Ti4WN5 in Fmmm was studied in DFT (r2SCAN), where its density of states within about 0.4 eV of the Fermi level equals 0.451 states/eV per atom.
A vanadium-on-Hf substitution (6-fold site) in Co₄Hf₃Ge₂Si₂ in C2/m (on 1 of 9 sublattice sites) was studied in DFT (PBEsol), where its density of states within about 0.4 eV of the Fermi level equals 0.669 states/eV per atom.
Within WC, an Al-on-Ni substitution (Al_Ni) (site 2 of 4) in Zn₃Ni₇ in C2/m (doped with 14.3% aluminum) is found to have a density of states within about 0.4 eV of the Fermi level of 0.872 states/eV per atom, a net spin moment of the cell of 0.000 μB and a largest spin moment on one atom of 0.000 μB.
Al₃ZnTi₂ in P6₃/mmc was studied in DFT (PBEsol), where its density of states within about 0.4 eV of the Fermi level equals 0.662 states/eV per atom, its shear modulus (Hill average) equals 90.95 GPa, its Young's modulus (Hill average) equals 217.7 GPa, its elastic constant C11 equals 248.9 GPa, its elastic constant C12 equals 47.43 GPa and its elastic constant C13 equals 60.85 GPa.
Within N12, Ti₂TaSr₃O₉ in P3̄m1 is found to have a density of states within about 0.4 eV of the Fermi level of 0.216 states/eV per atom.
Within DFT (r2SCAN), a neutral Pd vacancy (Vac_Pd) (site 1 of 4) in Pd₉V₂Y in P4/mmm (24-atom simulation cell) is found to have a density of states within about 0.4 eV of the Fermi level of 0.789 states/eV per atom, a spin polarisation near the Fermi level of 59.37 %, a net spin moment of the cell of 5.081 μB and a largest spin moment on one atom of 1.509 μB.
Sn₃AgNi₂Pd₆ in C2/m was studied in TM (remark: doubtful: the average over energy may be far from the value at the Fermi level itself, and can even change the other way), where its density of states within about 0.4 eV of the Fermi level equals 0.361 states/eV per atom.
Within r2SCAN+D3(BJ), Ge substituting for As in Sb4AsTe7 in P-3m1 (1 in 4) (remark: doubtful) is found to have a density of states within about 0.4 eV of the Fermi level of 0.321 states/eV per atom.
Within HSE06+D3(BJ), InSb3SeTe5 in R3m is found to have a density of states within about 0.4 eV of the Fermi level of 0.070 states/eV per atom.
Within DFT (r2SCAN), a neutral H interstitial (Hᵢ) in Ni₂PO₅ in Fddd (32-atom simulation cell) is found to have a density of states within about 0.4 eV of the Fermi level of 0.171 states/eV per atom, a spin polarisation near the Fermi level of 6.04 %, a net spin moment of the cell of 0.749 μB and a largest spin moment on one atom of 1.587 μB.
Within r2SCAN+SOC, a Hf-on-Mo substitution (Hf_Mo) in Al₅Mo in P6₃22 (on 1 of 8 sublattice sites) is found to have a density of states within about 0.4 eV of the Fermi level of 0.221 states/eV per atom.
A neutral Cu-on-Ge antisite defect (Cu_Ge) in GaCu₂CaGe in Imm2 (25-atom simulation cell) was studied in r2SCAN+SOC, where its density of states within about 0.4 eV of the Fermi level equals 0.394 states/eV per atom.
Cr₅Ta₃N₄ in P4mm was studied in DFT (r2SCAN) (remark: doubtful), where its density of states within about 0.4 eV of the Fermi level equals 0.327 states/eV per atom, its spin polarisation near the Fermi level equals -7.50 % and its largest spin moment on one atom equals 2.500 μB.
A Sr-on-Y substitution (Sr_Y) in Ni₄MnY in F4̄3m (on 1 of 4 sublattice sites) was studied in SOGGA, where its density of states within about 0.4 eV of the Fermi level equals 0.851 states/eV per atom, its spin polarisation near the Fermi level equals -34.26 %, its net spin moment of the cell equals 22.4 μB and its largest spin moment on one atom equals 3.832 μB.
Within HSEsol, a Mn-on-Cu substitution (Mn_Cu) in Cu₄CsS₃ in P4/mmm (on 1 of 16 sublattice sites) is found to have a density of states within about 0.4 eV of the Fermi level of 0.288 states/eV per atom, a spin polarisation near the Fermi level of 26.67 %, a net spin moment of the cell of 3.099 μB and a largest spin moment on one atom of 4.208 μB.
A neutral Ga-on-Zr antisite in Zr2Pt2GaAl in P-6m2 (36-atom cell) was studied in DFT (LDA) (remark: doubtful: the cells may differ in a second way, such as a distortion that only some of them made, so their differences needn't come from the stated change), where its density of states within about 0.4 eV of the Fermi level equals 0.626 states/eV per atom.
An Ag-on-Au substitution (Ag_Au) (10-fold site) in Au₅MgAs in P4/mmm (on 1 of 20 sublattice sites) was studied in DFT (PBEsol), where its density of states within about 0.4 eV of the Fermi level equals 0.350 states/eV per atom.
Si2Te3 in P-31m was studied in DFT (LDA), where its density of states within about 0.4 eV of the Fermi level equals 0.285 states/eV per atom.
Within DFT (r2SCAN), Sn₂Ru₃Sc in P3̄m1 is found to have a density of states within about 0.4 eV of the Fermi level of 0.419 states/eV per atom.
A neutral native Zn interstitial (Znᵢ) in Zn₂Au₁₀Sr in P1̄ (26-atom simulation cell) was studied in HISS, where its density of states within about 0.4 eV of the Fermi level equals 0.234 states/eV per atom.
A neutral P vacancy in UNi2P2 in I4/mmm (25-atom cell) was studied in DFT (r2SCAN), where its density of states within about 0.4 eV of the Fermi level equals 0.852 states/eV per atom, its spin polarisation near the Fermi level equals 43.30 %, its net spin moment of the cell equals 11.56 μB and its largest spin moment on one atom equals 2.100 μB.
A neutral Ge vacancy (V_Ge) (site 1 of 3) in CuPt₃Y₂Ge₄ in P4̄m2 (30-atom simulation cell) was studied in hybrid DFT (HSE06), where its density of states within about 0.4 eV of the Fermi level equals 0.347 states/eV per atom.
Within DFT (LDA), TiNi5Cu2 in I4/mmm is found to have a density of states within about 0.4 eV of the Fermi level of 0.860 states/eV per atom.
Pd substituting for Ag in Zr2AgIn in P4/mmm (1 in 8) was studied in DFT (r2SCAN), where its density of states within about 0.4 eV of the Fermi level equals 0.750 states/eV per atom.
A neutral Pt-on-Ge antisite defect (Pt_Ge) (site 2 of 3) in InPt₃Sr₂Ge₄ in P4̄m2 (30-atom simulation cell) was studied in HSE12, where its density of states within about 0.4 eV of the Fermi level equals 0.318 states/eV per atom.
A Fe-on-vanadium substitution (Fe_V) in Pd₂Pt₉V in P4/mmm (on 1 of 4 sublattice sites) was studied in OFR2, where its density of states within about 0.4 eV of the Fermi level equals 1.283 states/eV per atom, its spin polarisation near the Fermi level equals 2.16 % and its largest spin moment on one atom equals 3.328 μB.
ordered Hf₀.₅Zr₀.₅VS₄ in C2/m was studied in DFT (LDA), where its density of states within about 0.4 eV of the Fermi level equals 0.570 states/eV per atom, its spin polarisation near the Fermi level equals 61.35 % and its largest spin moment on one atom equals 0.916 μB.
NbRhSi in Pnma was studied in r2SCAN+SOC, where its density of states within about 0.4 eV of the Fermi level equals 0.372 states/eV per atom.
Al2PAs in R-3m was studied in MS-PBEl, where its density of states within about 0.4 eV of the Fermi level equals 0.288 states/eV per atom.
CaCu6Al6 in C2/m was studied in OFR2, where its density of states within about 0.4 eV of the Fermi level equals 0.281 states/eV per atom.
Within DFT (r2SCAN), a Pb-on-Al substitution (Pb_Al) in G-phase Al₁₂Mn (on 1 of 24 sublattice sites) is found to have a density of states within about 0.4 eV of the Fermi level of 0.295 states/eV per atom.
Within r2SCAN+D3(BJ)-ATM, a neutral Y-on-Sn antisite (9-fold site) in La2Y4Sn3O2 in I4/mmm (33-atom cell) is found to have a density of states within about 0.4 eV of the Fermi level of 0.518 states/eV per atom.